Computed values

1. Ga4TeSe3 (space group P3m1), neutral Ga interstitial, 32-atom cell, from the pure elements: vdW-DF-cx (remark: doubtful: it includes the strain energy of another functional's geometry) ΔEf 1.66 eV
2. Mo4S5SeTe2 (space group Cm), sheet, 1 layer: PBE0@PBE (remark: doubtful) E_vac − E_VBM 5.62 eV
3. trigonal GeSi5 (space group P-3m1, no. 164), Bi atom occupying a Ge lattice site, 1 in every 8 substituted: r²SCAN (remark: doubtful: the moment doesn't fit the electron count, so bands are partly filled on this k-mesh) total magnetic moment per cell 0.582 Bohr magnetons, largest atomic spin magnetic moment 0.013 Bohr magnetons
4. tetragonal Ni2B (space group I4/mcm, no. 140), (101) surface, 8.0 Å thick film: GGA-PBEsol mean nearest-neighbour distance 2.036 Å, distance between the top and bottom atomic planes of the slab 6.741 Å, minimum nearest-neighbour distance 1.992 Å
5. monoclinic SiO2 (space group C2, no. 5), neutral O vacancy (site 3 of 5), supercell size: 24 atoms, chemical potential limit: O-rich: MACE-MPA-0+D3(BJ) (machine-learned potential) ΔEf 6.16 eV
6. tetragonal KHF2, (100) surface, 5.6 Å thick film: PBE0@PBE E_vac − E_VBM 10.67 eV
7. tetragonal ordered Hf0.25Zr0.25Ti0.5N (space group I-4m2, no. 119), Bi atom occupying a Ti lattice site (site 2 of 2), 1 in every 8 substituted: GGA-PBE substitution energy 7.58 eV
8. cubic Si4GeC3 (space group P-43m, no. 215), P atom occupying a Ge lattice site, 1 in every 4 substituted: r²SCAN+D3(BJ) electronic density of states near the Fermi level (within about 0.4 eV) 0.041 states/eV per atom